Computed values

ZrRu(110) [Pm-3m]/AlInP2(112) [P-4m2] [zincblende (110)] interface by r2SCAN+rVV10 (remark: this method failed a lab check: work of separation) => interfacial work of separation 2.85 J/m^2
AgInTe2(110) [I-42d]/MoTe2(0001) [P6_3/mmc] interface by r2SCAN+rVV10 => interfacial work of separation 0.21 J/m^2, closest atomic contact across the interface 3.59 Å, interface dipole 0.01 eV